[r²SCAN] Li3Tb3ZrS8 (No. 166): average volume per atom = 21.5 Å^3/atom
[r²SCAN] Co3InC (No. 221): average volume per atom = 11.2 Å^3/atom
[r²SCAN] Ba2Mg12In5 (No. 166): average volume per atom = 26.1 Å^3/atom
[r²SCAN] ZnSnAsP (No. 24): average volume per atom = 23.9 Å^3/atom
[r²SCAN] EuCoOS (No. 186): average volume per atom = 17.2 Å^3/atom
[r2SCAN+rVV10] CsRb3Ag2P2 (Pm): average volume per atom = 31.3 Å^3/atom
[r²SCAN] Ca3In2Ga (No. 164): average volume per atom = 26.9 Å^3/atom
[r2SCAN+U+rVV10] Mn3IBr7 (Cm): average volume per atom = 28.4 Å^3/atom